Computed values

Task: estimate the HSE result for H interstitial close to the Si(001)/HfO2 interface (0.9 Å into the Si from interface 1, the upper (001) face of Si against HfO2, bonded to 1 O at charge +1, bonded to 1 Si at charge -1) (remark: one site in one model; one charge is only metastable; its depth differs with its charge; this method missed its lab check; includes rebonding).
Answer: vertical charge transition level above the Si VBM (charge 0 → +1) 0.70 eV, structural relaxation energy after vertical charging, q = 0 to q = +1 0.92 eV and mass-weighted atomic displacement on charge capture or emission, ΔQ (+1/0) 9.2 amu^½ Å